Computed values

## NaLi$_2$Bi$_3$S$_6$ (C2/m)
PBE results
volume per atom: 22.7 Å3/atom

## Mo2AsP (Pmc21), (010) surface, 19.2 Å film
LDA results
work function φ: 3.84 eV